{"compound": "hexagonal MnFeSi", "space_group": "P-62m, No. 189", "system": "(10-10) face, d_slab = 21.8 Å", "method": "HSEsol", "remark": "doubtful", "WF [eV]": 4.39}
{"compound": "trigonal LaScNi2Ga2", "space_group": "P-3m1, No. 164", "method": "r²SCAN", "V/N [Å³/atom]": 18.4}
{"compound": "CaAl2Se4", "system": "(100) film, about 7 Å thick (on the ordered crystal's own axes), with S for the outermost Se", "method": "TASK", "electron affinity (EA) [eV]": 1.87}
{"compound": "Ta12MoW5", "space_group": "Cm", "system": "middle pair", "method": "r²SCAN", "unit-cell parameter a [Å]": 13.73, "b-axis lattice constant [Å]": 9.705, "c-axis lattice parameter [Å]": 10.35, "d_min(Mo–Mo) [Å]": 3.244}
{"compound": "monoclinic ZnTiSiO5", "space_group": "Cc, No. 9", "system": "cadmium substituting for zinc, substitution level 1/4", "method": "HSE", "calculated largest energy gap near the Fermi level [eV]": 4.654, "calculated gap between the highest occupied and lowest unoccupied levels [eV]": 4.654}
{"compound": "Sr3Ca4", "space_group": "I4/mmm", "method": "HSE", "N(E) within ~0.2 eV of E_F [states/eV per atom]": 1.094}
{"compound": "rhombohedral trizinc divanadate", "space_group": "R-3m, No. 166", "method": "HISS", "Debye temperature (elastic) [K]": 500.7}
{"compound": "orthorhombic Mo2S3Se", "space_group": "Pmc2_1, No. 26", "system": "2D sheet, thickness 1 layer", "method": "HSE06+D3", "calculated direct gap E_g,dir [eV]": 2.236}
{"compound": "Ni5Cu3In4", "space_group": "P3m1", "system": "Pb substituting for In (next to 3 Cu, 3 In and 8 Ni), 1 in 12", "method": "PET-OMat-S (machine-learned potential)", "substitutional energy [eV]": 0.96}
{"compound": "monoclinic ZrPtSe2Te2", "space_group": "Cm, No. 8", "system": "2D sheet, thickness 1 layer", "method": "HSEsol", "remark": "doubtful", "electron affinity (EA) [eV]": 4.60}
{"compound": "triclinic BaMg9Al3", "space_group": "P-1, No. 2", "system": "neutral aluminum-site vacancy (next to 10 Mg), supercell size: 26 atoms", "method": "r²SCAN", "average outward displacement of the defect's nearest neighbors [Å]": -0.010, "displacement d_max of the most displaced host atom [Å]": 0.101}
{"compound": "Mg2C3", "space_group": "C2/m", "system": "N substituting for C (5-fold site), 1 in 36", "method": "r²SCAN+rVV10", "substitutional energy [eV]": -0.18}